When Zn2Sc2O5 (Pnnm, #58) is calculated with r²SCAN, the formation energy is -2.8 eV per atom.
We ran r²SCAN on Y2ZnRuO6 (P21, #4) and found that its formation energy is -2.6 eV per atom.
We ran r²SCAN+rVV10 on Ce2Co3P2N2 (Cmcm, #63) and found that its formation energy is -1.1 eV per atom.
We ran r²SCAN on Mn2FeF6 (P42/mnm, #136) and found that its formation energy is -2.7 eV per atom.
We ran r²SCAN+rVV10 on Sn3SbAs (R3m, #160) and found that its formation energy is 0.0 eV per atom.
We ran r²SCAN+rVV10 on chalcopyrite MgSnAs2 and found that its formation energy is -0.4 eV per atom.
When Ge4Se3S (Pmn21, #31) is calculated with r²SCANh, the formation energy is -0.1 eV per atom.
We ran r²SCAN+rVV10 on Er6CoBr10 (P-1, #2) and found that its formation energy is -1.8 eV per atom.